β-Si3N4(0001) with 6.0 OH and 6.0 NH per nm², reaction O-H* + Mo(C6H6)2 → O-Mo(C6H6)(C6H6·H)*, 1.50 nm² cell, gas at 10 Pa
functional: transition-state theory on rev-vdW-DF2//r2SCAN+rVV10
remark: this method missed its lab check on sticking probabilities; a lower path may exist; a structure isn't fully relaxed; the product can fall back, so it assumes a further step that takes 1 s; the slab has a lower form
base-10 logarithm of the per-site net rate in s⁻¹ at 150 °C, assuming no competing reactions: -13.6
base-10 logarithm of the per-site net rate in s⁻¹ at 250 °C, assuming no competing reactions: -13.6
base-10 logarithm of the per-site net rate in s⁻¹ at 350 °C, assuming no competing reactions: -13.6
base-10 logarithm of the per-site net rate in s⁻¹ at 450 °C, assuming no competing reactions: -13.6

a-Al2O3 with a surface OH coverage of 7.2 per nm², reaction O-H* + MoCl5 → O-MoCl4* + HCl at a full inhibitor layer of benzotriazole (bound by benzotriazole + OH* → C6H4N3* + H2O; 3.6 per nm²), less one molecule per cell,, 1.11 nm² supercell, gas pressure 10 Pa
functional: transition-state theory on rev-vdW-DF2//r2SCAN+rVV10
remark: not checked against measurements; from a constrained structure, not a true saddle; one patch of a glass that a learned potential made; the slab has a lower form; the true top may be higher; with estimated vibrations
base-10 logarithm of the per-site net rate in s⁻¹ at 250 °C, assuming no competing reactions: -0.7
base-10 logarithm of the per-site net rate in s⁻¹ at 400 °C, assuming no competing reactions: -1.1
base-10 logarithm of the per-site net rate in s⁻¹ at 550 °C, assuming no competing reactions: -1.3